Computed values

When CuAmBr6 (No. 12) is calculated with HSE06, the calculated least direct gap is 0.79 eV.